Q: What does DFT-r2SCAN give for fcc Rh(111) after random deposition of 8.0 H atoms per nm² and a subsequent anneal (2-sample average, 100 Å² lateral cell)?
A: The mean interatomic distance of bonded Rh–H pairs linking added atoms and substrate is 1.84 Å.

Task: estimate the DFT-HSE06 result for a Si dangling bond (backed by two Ge and one O) with added O near the interface of HfO2/SiO2 on Si0.75Ge0.25(001) strained to Si (d = 0.4 Å from interface 4 into Si0.75Ge0.25, lower Si0.75Ge0.25(001)/SiO2 interface) (remark: one site in one model; the site was built around H, so may be tight; a lower structure may be missing; the passivant also bonds to other atoms; includes a wider rearrangement of the stack; not checked against measurements).
Answer: E_pass (vs. O2 molecules, EF at Si0.75Ge0.25 midgap, exothermic if negative) -3.77 eV and passivation reaction energy (negative if exothermic) from H2O, releasing H2 (Fermi level at mid-gap of Si0.75Ge0.25) -1.16 eV

Q: What does LAK ΔSCF on r²SCAN geometries give for an O atom (neighbours Ga at 1.92 Å (which has 4 O), Zn at 1.96 Å (4 O), Zn at 2.07 Å (4 O), Zn at 2.08 Å (4 O); 2.9 Å from the defect) at an O vacancy (charge +2; the missing O was bonded to 2 In and 2 Zn; nearest metals In at 2.4 Å, Zn at 2.4 Å, In at 2.4 Å, Zn at 2.5 Å and Zn at 3.2 Å) in melt-quenched amorphous InGaZnO4 (quench rate 270 K/ps) (remark: not checked against measurements; a learned potential made the glass; without the cell's charged background, about 0.2 eV higher per unit of positive charge)?
A: The core-electron binding energy shift ΔCEBE of O 1s from the O mean in the defect-free film is 0.87 eV.

Q: What does DFT-r2SCAN give for a Ga atom (bonded to 5 O; to 4 O without the defect; 2.45 Å from the defect) at interstitial H (charge -1; as a hydroxyl; nearest metals Zn at 2.3 Å, Ga at 2.4 Å, Ga at 2.4 Å, In at 2.8 Å and In at 3.2 Å) in amorphous In-Ga-Zn oxide (In:Ga:Zn = 1:3:2) (remark: such values missed their lab check; a learned potential made the glass; metals trap two of the electrons, and in HSE06 such forms are almost never as stable as charge +1; includes a lasting rearrangement of the glass; the sign means little, as η is near 1)?
A: The quadrupole interaction constant C_Q of the ⁷¹Ga nucleus is -15.5 MHz and the η (EFG) is 0.97.